When rhombohedral Ge<sub>2</sub>SiS<sub>6</sub> in R-3m is calculated with r2SCAN+rVV10, the mass per unit volume is 3.48 g/cm³, the ΔE vs. competing phases is 119 meV/atom and the cohesive energy is 3.89 eV atom⁻¹. We ran r2SCAN+U+rVV10 on monoclinic Mn(O<sub>2</sub>)(OH)<sub>2</sub>·2H<sub>2</sub>O in P2<sub>1</sub>/c and found that its mass per unit volume is 2.59 g/cm³. We ran DFT-r2SCAN on triclinic InMoO<sub>3</sub> in P-1 and found that its formation enthalpy is -1.8 eV atom⁻¹. We ran r2SCAN+rVV10 on Ti3AuSb5 in P4/mmm and found that its magnetization M is 0.2 μ_B/atom. We ran DFT-r2SCAN on orthorhombic Ca<sub>3</sub>AsP in Pnma and found that its bulk elastic modulus is 49 GPa. When Cu2NiIn in P4mm is calculated with DFT-r2SCAN, the average volume per atom is 13 A^3/atom. We ran DFT-r2SCAN on Zn2WO5 in P-1 and found that its formation enthalpy is -2.0 eV atom⁻¹. When tetragonal Fe<sub>4</sub>Rh in I4/m is calculated with DFT-r2SCAN, the magnetization M is 2.4 μ_B/atom. As measured, Fe0.8Rh0.2 (alloy) has a saturation moment per atom of 2.42 μB. We ran DFT-PBEsol on a (10-10)-oriented hexagonal La<sub>3</sub>Pt<sub>2</sub>Au<sub>3</sub>Bi surface in P-62m and found that its surface energy is 0.9 J m⁻². When monoclinic YAlSiO<sub>5</sub> in P2<sub>1</sub>/c is calculated with DFT-r2SCAN, the formation enthalpy is -3.4 eV atom⁻¹. We ran r2SCAN+U on monoclinic Sr<sub>3</sub>NiO<sub>5</sub> in P2<sub>1</sub>/m and found that its formation enthalpy is -2.3 eV atom⁻¹. We ran r2SCAN+U on monoclinic Ag<sub>3</sub>NiNbO<sub>5</sub> in P2<sub>1</sub> and found that its average volume per atom is 14 A^3/atom.